First-principles data

formula; space group; system; functional; number of vacant Ge sites left; number of atoms left out of place (interstitial, shifted or on another element's site); number of atoms that took a like atom's site; final distance of the struck atom from its site [Å]
Ge (germanium); Fd-3m, cubic; recoiling Ge atom, single 17.2 eV recoil along [-1 -0.52 -0.09] in a 144-atom cell at 0 K, 4-fold Ge coordination, launched 43° from the vector to a bonded neighbour, initial line of flight passing 1.2 Å from the Ge atom 3.8 Å ahead; r2SCAN molecular dynamics; 1; 1; 2; 4.5